DFT results

[r²SCAN] Zn5Ga7 [C2/m]: Bader volume averaged over Zn sites = 15.4 Å³, Bader volume averaged over Ga sites = 18.6 Å³
[r²SCAN] Sr2BiCuO6 [C2/m]: Bader volume averaged over Sr sites = 16.6 Å³, Bader volume averaged over Bi sites = 13.0 Å³, Bader volume averaged over Cu sites = 10.9 Å³, Bader volume averaged over O sites = 14.1 Å³
[r2SCAN+U] TlAgPuBr5 [C2/c]: Bader volume averaged over Tl sites = 35.1 Å³, Bader volume averaged over Ag sites = 24.8 Å³, Bader volume averaged over Pu sites = 21.8 Å³, Bader volume averaged over Br sites = 40.2 Å³
[r2SCAN+rVV10] K4CdP2 [R-3m]: Bader volume averaged over K sites = 25.6 Å³, Bader volume averaged over Cd sites = 39.7 Å³, Bader volume averaged over P sites = 50.3 Å³
[r²SCAN] C15 NbCo2 [Fd-3m]: Bader volume averaged over Nb sites = 14.3 Å³, Bader volume averaged over Co sites = 12.3 Å³
[r²SCAN] Fe5As [Cmmm]: Bader volume averaged over Fe sites = 11.5 Å³, Bader volume averaged over As sites = 16.2 Å³
[r2SCAN+rVV10] BAsSe4 [I-4]: Bader volume averaged over B sites = 6.6 Å³, Bader volume averaged over As sites = 18.0 Å³, Bader volume averaged over Se sites = 29.6 Å³
[r²SCAN] NaSrZn2F8 [I-4]: Bader volume averaged over Na sites = 8.2 Å³, Bader volume averaged over Sr sites = 15.7 Å³, Bader volume averaged over Zn sites = 9.5 Å³, Bader volume averaged over F sites = 15.0 Å³
[r²SCAN] LaNpO4(OH)2 [P-1]: Bader volume averaged over La sites = 19.4 Å³, Bader volume averaged over Np sites = 13.5 Å³, Bader volume averaged over O sites = 15.9 Å³, Bader volume averaged over H sites = 2.2 Å³
[r²SCAN] YCo2Sn2 [P2_1/m]: Bader volume averaged over Y sites = 16.7 Å³, Bader volume averaged over Co sites = 16.7 Å³, Bader volume averaged over Sn sites = 23.3 Å³
[r2SCAN+U] MgCoBO4 [Pnma]: Bader volume averaged over Mg sites = 4.6 Å³, Bader volume averaged over Co sites = 7.4 Å³, Bader volume averaged over B sites = 1.2 Å³, Bader volume averaged over O sites = 11.8 Å³
[r²SCAN] BaIn3Ga [Cmcm]: Bader volume averaged over Ba sites = 29.2 Å³, Bader volume averaged over In sites = 28.8 Å³, Bader volume averaged over Ga sites = 25.0 Å³
[r2SCAN+rVV10] Mn(SeO4)2 [C2/m]: Bader volume averaged over Mn sites = 7.0 Å³, Bader volume averaged over Se sites = 8.7 Å³, Bader volume averaged over O sites = 15.3 Å³
[r²SCAN] Sc8PSe4S3 [R-3m]: Bader volume averaged over Sc sites = 11.1 Å³, Bader volume averaged over P sites = 26.9 Å³, Bader volume averaged over Se sites = 29.0 Å³, Bader volume averaged over S sites = 25.1 Å³
[r2SCAN+rVV10] Fr5PdO2Se [P4/mmm]: Bader volume averaged over Fr sites = 42.2 Å³, Bader volume averaged over Pd sites = 34.9 Å³, Bader volume averaged over O sites = 15.3 Å³, Bader volume averaged over Se sites = 52.5 Å³
[r²SCAN] PdCrIrO6 [P-31c]: Bader volume averaged over Pd sites = 11.8 Å³, Bader volume averaged over Cr sites = 6.8 Å³, Bader volume averaged over Ir sites = 11.0 Å³, Bader volume averaged over O sites = 10.4 Å³